First-principles data

Calculations on the reaction Ru(EtCp)(dmpd) → Ru(EtCp)* + dmpd* (Ru(EtCp)(dmpd) = (2,4-dimethylpentadienyl)(ethylcyclopentadienyl)ruthenium) on bare C54-phase TiSi2(001) (cell footprint 1.57 nm²) with optB88-vdW//r2SCAN+rVV10 (remark: r2SCAN+rVV10 missed its lab check on barriers; a higher saddle may lie on the way; its electronic state is in doubt; the adsorbed molecule has a nearly broken bond; the saddle may be that of another motion; the slab has a lower form) yield an activation energy Ea referenced to the adsorbed state of 0.51 eV.
Calculations on the reaction O-H* + Ru(cymene)(chd) → O-Ru(cymene)(chd·H)* (Ru(cymene)(chd) = (1,3-cyclohexadiene)(p-cymene)ruthenium) on native oxide of molybdenum, modeled as amorphous MoO3 with 4.1 OH per nm² (cell footprint 1.46 nm²) with HSE06-D3(BJ)//r2SCAN+rVV10 (remark: r2SCAN+rVV10 missed its lab check on barriers; a lower path may exist; from a constrained structure, not a true saddle; one patch of a glass that a learned potential made) yield an activation energy Ea referenced to the adsorbed state of 1.59 eV and a transition-state energy relative to the separated reactants of -0.21 eV.
Calculations on the reaction C12H28NSi* → CH2* + C11H26NSi* at a full inhibitor layer of (dimethylamino)dimethyl(octyl)silane (bound by SiMe2(nOct)(NMe2) → SiC12H28N* + ½ H2; 2.6 per nm²) on bare Mo(110) surface (cell footprint 1.54 nm²) with optB88-vdW//r2SCAN+rVV10 (remark: r2SCAN+rVV10 missed its lab check on layers' densities and losses; an unconfirmed saddle) yield an activation energy barrier of 0.87 eV.
Calculations on the reaction Ru(PhEt)(Et-chd) → Ru(PhEt)* + Et-chd (Ru(PhEt)(Et-chd) = (1-ethyl-1,4-cyclohexadiene)(ethylbenzene)ruthenium) on amorphous SiO2 with 4.1 F per nm² (1.45 nm² cell) with r2SCAN+rVV10 (remark: this method missed its lab check on barriers; a higher saddle may lie on the way; a lower path may exist; a structure isn't fully relaxed; an unconfirmed saddle; crowded by its periodic images; one patch of a glass that a learned potential made; the slab has a lower form) yield an activation energy Ea referenced to the adsorbed state of 2.02 eV.